Calculations on the recoil ejection of F from the surface of (100) face of Si0.5Ge0.5, 2×1 reconstructed and covered with one hydrogen per dimer atom, after gaining 0.8 HF units per square nanometer (kick along the outward normal to the F atom, which has 1 F-Si bond to the surface and lies 0.76 Å below the highest atom, 1.22 nm² cell at 0 K, one trajectory after a recoil of 8.212 eV) with r²SCAN molecular dynamics yield a maximum attractive force on the departing F atom of 3.25 eV/Å, a displacement of F along the outward surface normal at the maximum restoring force of 0.89 Å, a polar ejection angle θ as the F clears the surface of 38 degrees, an in-plane Ek of the F recoil as it escapes the surface of 0.52 eV, an Ek(slab) when the F gets clear of the surface of 0.53 eV and a largest substrate-atom displacement u_max at the instant the emitted F gets clear of 1.17 Å.
Calculations on the recoil ejection of F from the surface of initially bare TiN(100), then modified (N replaced by 3 F: 1.4 per nm²) (kick along the outward normal to the F atom, which has 1 F-Ti bond to the surface and is outermost, 0.71 nm² cell at 0 K, one trajectory after a recoil of 6.491 eV) with r²SCAN molecular dynamics (remark: the fragment may still share charge with the slab where its flight was stopped) yield a maximum attractive force on the departing F atom of 3.09 eV/Å, a displacement of F along the outward surface normal at the maximum restoring force of 0.54 Å, a polar ejection angle θ as the F clears the surface of 5 degrees, an in-plane Ek of the F recoil as it escapes the surface of 0.01 eV, an Ek(slab) when the F gets clear of the surface of 0.18 eV and a largest substrate-atom displacement u_max at the instant the emitted F gets clear of 0.15 Å.